Computed values

When Ca3NiO4 in R-3c is calculated with PBEsol, the hole eff. mass (directional harmonic avg.) is 3.489 m0 and the maximum spin magnetic moment on a single atom is 1.246 Bohr magnetons.
We ran HSE06 on BaCrS2 in P4/nmm (-3% biaxial strain in the (001) plane) and found that its net magnetization is 1.0 μB per atom.
When MgFeIrSn in F-43m is calculated with MS-B86bl, the density of states N(E) averaged over approximately E_F ± 0.2 eV is 1.133 states/eV per atom, the mean carrier speed at the Fermi energy is 2.904 10⁵ m/s, the spin polarization around the Fermi energy is -56.28 % and the maximum spin magnetic moment on a single atom is 2.159 Bohr magnetons.
We ran WC on TaNbN2 in Imm2 (-1% biaxial strain in the (001) plane) and found that its CBM effective mass is 0.43 m0.